Compound & Space group & System & Functional & Work function φ [eV] \\
\hline
calcium iridium silicide CaIrSi$_3$ & I4mm, no. 107 & (001) facet, terminated by half a layer of Ca over Ir & r2SCAN & 2.5 \\